Computed values

| crystal | case | functional | remark | reactant adsorption energy (negative if bound) [eV] |
|---|---|---|---|---|
| hydroxylated rutile SnO2(110), with 4.7 terminal OH and 4.7 bridging OH per nm² | reaction O-H* + HfCl4 → O-HfCl3* + HCl (first ligand exchange), 1.29 nm² cell | r2SCAN+rVV10 | not checked against measurements; a more strongly bound state lies off this path; sensitive to the slab's thickness | -1.76 |